With RPBE, we obtain for an N interstitial at the Σ3 (112)[1-10] symmetric tilt grain boundary of CsCl-type NiAl (solute coverage of 1.24 nm⁻²) (remark: not checked against measurements) a segregation energy from the same sort of site in bulk NiAl (negative if bound) (most stable site) of -0.62 eV.